Computed values

r2SCAN+rVV10 gives the reaction [C2H2N3]* + HfCl4 → Cl* + [C2H2N3]HfCl3* at a full inhibitor layer of 1,2,4-triazole (bound by triazole + OH* → C2H2N3* + H2O; 4.2 per nm²) on amorphous HfO$_{2}$ surface bearing 6.7 OH groups per nm² (1.19 nm² cell) (remark: not checked against measurements; from a constrained structure, not a true saddle; one patch of a glass that a learned potential made) an energy of the transition state with respect to the separated reactants of -1.02 eV and an activation barrier from the adsorbed state of 0.38 eV.

transition-state theory on ωB97M-V//r2SCAN+rVV10 predicts that the reaction O-[C5H10F3Si]* + MoO2Cl2 → O-MoOCl2(O[C5H10F3Si])* at a full inhibitor layer of (dimethylamino)dimethyl(3,3,3-trifluoropropyl)silane (bound by SiMe2(C2H4CF3)(NMe2) + H* → SiC5H10F3* + C2H7N; 2.1 per nm²), less one molecule per cell, on amorphous SiO$_{2}$ surface bearing 4.1 OH groups per nm² (1.45 nm² cell, gas at 10 Pa) (remark: not checked against measurements; one patch of a glass that a learned potential made; the slab has a lower form; with estimated vibrations) has a log10 of the forward rate constant from the adsorbed state (s⁻¹) at 400 °C of 0.0.

r2SCAN+rVV10 predicts that the reaction HfCpCl3 → C5H4Cl3Hf* + H* (by C-H scission; HfCpCl3 = trichloro(cyclopentadienyl)hafnium) at a full inhibitor layer of butanethiol (bound by BuSH → C4H9S* + ½ H2; 6.1 per nm²), less one molecule per cell, on bare W(110) (1.48 nm² cell) (remark: the inhibitors move aside, over an unknown barrier; the reference layer relaxed to a lower form) has a d$_{TS}$(C–H), reacting atoms of 1.44 angstrom, a d$_{TS}$(H–W), reacting atoms of 2.78 angstrom and a d$_{TS}$(C–W), reacting atoms of 2.27 angstrom.

optB88-vdW//r2SCAN+rVV10 predicts that the reaction [C8H17O3P]H* + RuO4 → [C8H17O3P]RuO3(OH)* at a full inhibitor layer of octylphosphonic acid (bound by OctPO3H2 → PC8H18O3* + ½ H2; 5.0 per nm²) on clean TiN(100) (1.78 nm² cell) (remark: not checked against measurements; its electronic state is in doubt) has a ΔE$_{rxn}$ (separated reactants → adsorbed products) of -4.01 eV.

transition-state theory on HSE06-D3(BJ)//r2SCAN+rVV10 gives bis(ethylbenzene)molybdenum adsorbed on β-Si3N4(0001) with 6.0 OH and 6.0 NH per nm² (1.50 nm² cell, gas at 10 Pa) (remark: not checked against measurements; the slab has a lower form) a log10 of the equilibrium site occupancy (fraction of sites) by the intact molecule at 250 °C, neglecting reactions of -5.7.

r2SCAN+rVV10 predicts that HfCl4 adsorbed on a full inhibitor layer of octylphosphonic acid (bound by OctPO3H2 → PC8H18O3* + ½ H2; 5.4 per nm²), less one molecule per cell, on clean Cu(111) (1.48 nm² cell) (remark: not checked against measurements; the reference layer relaxed to a lower form) has an adsorption energy for molecular (undissociated) adsorption, negative if favorable of -0.35 eV.

transition-state theory on rev-vdW-DF2//r2SCAN+rVV10 gives the reaction O-H* + MoCl5 → O-MoCl4* + HCl at a full inhibitor layer of aniline (bound by aniline + OH* → C6H6N* + H2O; 3.3 per nm²) on hexagonal-phase La$_{2}$O$_{3}$(0001) hydroxylated to 10.0 OH groups/nm² (1.20 nm² cell, gas at 10 Pa) (remark: not checked against measurements; a surface atom is drawn up, over an unknown barrier; from a constrained structure, not a true saddle; the adsorbed precursor is ionized, so this holds only at about one per cell; the reference layer relaxed to a lower form; the slab has a lower form; the surface has many forms, and lower ones may exist; the true top may be higher; with estimated vibrations) a log10 of the forward rate constant from the adsorbed state (s⁻¹) at 400 °C of 2.5.

r2SCAN+rVV10 predicts that MoCl5 adsorbed on a full inhibitor layer of ethanol (bound by EtOH + OH* → C2H5O* + H2O; 3.4 per nm²) on amorphous WO$_{3}$ with 4.1 OH/nm² (model of the native oxide on W) (1.46 nm² cell) (remark: not checked against measurements; one patch of a glass that a learned potential made) has an adsorption energy for molecular (undissociated) adsorption, negative if favorable of -1.08 eV.

transition-state theory on rev-vdW-DF2//r2SCAN+rVV10 predicts that the reaction MoF6 → MoF5* + F* at a full inhibitor layer of pyridine (bound by pyridine → C5H4N* + ½ H2; 4.6 per nm²) on clean Mo(110) (1.54 nm² cell, gas at 10 Pa) (remark: not checked against measurements; each molecule is taken to wait as the bound ion; from a constrained structure, not a true saddle; the adsorbed precursor is ionized, so this holds only at about one per cell; the top may be a constrained point on the way into the layer; with estimated vibrations) has a log10 of the forward rate constant from the adsorbed state (s⁻¹) at 400 °C of 1.1.

rev-vdW-DF2//r2SCAN+rVV10 gives the reaction C4H7O2* + H2O → nPrCOOH + OH* at a full inhibitor layer of butanoic acid (bound by nPrCOOH → C4H7O2* + ½ H2; 6.3 per nm²) on clean Ru(0001) (1.57 nm² cell) (remark: r2SCAN+rVV10 missed its lab check on layers' densities and losses) a ΔE$_{rxn}$ (separated reactants → adsorbed products) of 0.29 eV, a reaction energy from the separated reactants to the separated products of 1.31 eV and a reaction energy for desorption of the gaseous product of 1.02 eV.

transition-state theory on rev-vdW-DF2//r2SCAN+rVV10 gives GaCl3 adsorbed on a full inhibitor layer of aniline (bound by aniline + OH* → C6H6N* + H2O; 4.5 per nm²), less one molecule per cell, on amorphous Al$_{2}$O$_{3}$ surface bearing 7.2 OH groups per nm² (1.11 nm² cell, gas at 10 Pa) (remark: not checked against measurements; it binds more strongly between the inhibitors; one patch of a glass that a learned potential made; rates may be too high at low temperature; the slab has a lower form; with estimated vibrations) a log10 of the equilibrium site occupancy (fraction of sites) by the intact molecule at 250 °C, neglecting reactions of -4.3.

transition-state theory on HSE06-D3(BJ)//r2SCAN+rVV10 gives the reaction GeCl4 → GeCl3* + Cl* on H-terminated Si$_{0.5}$Ge$_{0.5}$(100)-(2×1) (one H per dimer atom) (1.22 nm² cell, gas at 10 Pa) (remark: r2SCAN+rVV10 missed its lab check on sticking probabilities; one random arrangement of the alloy; other bonds change too; with estimated vibrations) a lg(r$_{net}$ / s⁻¹) per site, competing pathways excluded, T = 150 °C of -13.3, a lg(r$_{net}$ / s⁻¹) per site, competing pathways excluded, T = 250 °C of -10.6, a lg(r$_{net}$ / s⁻¹) per site, competing pathways excluded, T = 350 °C of -8.8 and a lg(r$_{net}$ / s⁻¹) per site, competing pathways excluded, T = 450 °C of -7.5.

transition-state theory on HSE06-D3(BJ)//r2SCAN+rVV10 gives H2 adsorbed on amorphous MoO3 with 4.1 OH per nm² (a model of molybdenum's native oxide), carrying the product of Ru(cymene)(chd) → Ru(cymene)* + chd (1.46 nm² cell) (remark: not checked against measurements; includes a rearrangement of the surface; one patch of a glass that a learned potential made; the precursor's own reaction is doubtful) a log10 of the first-order rate constant for molecular desorption in s⁻¹ at 150 °C of 7.8, a log10 of the first-order rate constant for molecular desorption in s⁻¹ at 250 °C of 9.2, a log10 of the first-order rate constant for molecular desorption in s⁻¹ at 350 °C of 10.2 and a log10 of the first-order rate constant for molecular desorption in s⁻¹ at 450 °C of 10.9.

optB88-vdW//r2SCAN+rVV10 predicts that Co(CO)3(NO) adsorbed on clean Co(0001) (0.84 nm² cell) (remark: not checked against measurements) has an adsorption energy for molecular (undissociated) adsorption, negative if favorable of -2.52 eV.